DFT (r2SCAN) run on a-InGaZnO4 at a low density of 5.24 g/cm³, O atom (bonded to 2 Ga and 1 Zn; 3.11 Å from the defect) at an O vacancy holding one H (charge +1; as H on metal; the missing O was bonded to 1 Ga and 2 Zn; nearest metals Ga at 1.6 Å, Zn at 2.0 Å, Zn at 2.1 Å, Zn at 3.4 Å and Ga at 3.6 Å) (remark: not checked against measurements; a learned potential made the glass; without the cell's charged background, about 0.2 eV higher per unit of positive charge; with the core hole its sign may differ) finished: O 1s binding energy shift without final-state effects, relative to the O average in the defect-free film = -0.20 eV, initial-state contribution to the O 1s binding energy shift, referenced to the same atom with no defect present = 0.02 eV